Calculated properties

We ran r2SCAN ΔSCF on r2SCAN+rVV10 geometries on a surface Zn atom (bonded to 3 O, and to F of the adsorbate; 1.2 Å below the adsorbate-free surface's top heavy atom) beside reacted NF3 (split into NO (with O from the slab, on O) and 3 × F (on Zn)) on hydroxyl-covered wurtzite-type ZnO(0001) bearing 5.6 bridge-bonded OH groups per square nanometer (coverage 0.92 × 10¹⁴ cm⁻²) (remark: its lab check passed, but had no case like this; the slab has an unscreened polarization field; the slab's own field lowers the top's lines by roughly 0.2 eV against the substrate's; other products may be lower) and found that its E$_{B}$(Zn 2p3/2) − E$_{B}$(substrate Zn 2p3/2) is 0.20 eV and its Zn 2p3/2 initial-state shift vs. the substrate line is -0.29 eV.